Computed values

TiN(111), with a full layer of O in the places of the next N, and H on one O in three, carrying the product of O-H* + MoCp2H2 → O-MoH(C5H5)2* + H2, reaction MoH(C5H5)2* + H2 → MoH2(C5H5)2* + H* (with that H on an atom that held the fragment), 0.93 nm² surface unit cell / r2SCAN+rVV10 (remark: not checked against measurements; a structure isn't fully relaxed; the precursor's own reaction is doubtful; the reference surface relaxed to a lower form) / surface reaction barrier starting from the adsorbed state 0.97 eV / energy of the transition state with respect to the separated reactants 0.85 eV